Computed values

Q: What does DFT-HSE06 give for a Na–N defect pair (Na<sub>Zn</sub>–N<sub>O</sub>) in zincite (ZnO) (charge +2, spin 1, about C1 symmetry, nucleus: Zn with 3 O at 1.93 Å and 1 N at 2.08 Å, 2.08 Å from the atom with the most spin)?
A: The zinc-67 nuclear quadrupole coupling constant (NQCC) is 31.1 MHz, the quadrupole asymmetry parameter is 0.15, the spin-up minus spin-down electron count in the atom's Voronoi cell is 0.051 electrons, the s-projected spin magnetization within the atom's PAW sphere is 0.004 electrons, the p-orbital spin population in the atom's PAW sphere is 0.020 electrons and the atomic d spin population ρ<sub>d</sub> (PAW sphere) is 0.023 electrons.

Task: estimate the DFT-HSE06 result for Si on As's site next to Zn on Ga's site in zinc-blende GaAs (F-43m) (charge -1, spin 1/2, about C3v symmetry, nucleus: Zn with 3 As at 2.43 Å and 1 Si at 2.55 Å, part of the defect, 2.55 Å from the atom with the most spin).
Answer: zinc-67 nuclear quadrupole coupling constant (NQCC) 18.1 MHz, quadrupole asymmetry parameter 0.00, spin-up minus spin-down electron count in the atom's Voronoi cell 0.141 electrons, s-projected spin magnetization within the atom's PAW sphere 0.002 electrons, p-orbital spin population in the atom's PAW sphere 0.056 electrons and atomic d spin population ρ<sub>d</sub> (PAW sphere) 0.009 electrons